Calculated properties

When AuAlSeS [R3m] is calculated with at 0 K, r2SCAN, the maximum rij^S is 0.62 pm/V, the largest clamped electro-optic figure of merit n³r/ε with ε along the field is 1.12 pm/V and the n³r^S in the optimum orientation is 11.3 pm/V. We ran HSE06 on NbSeBr3 [P2/c] and found that its calculated band gap Eg is 1.69 eV.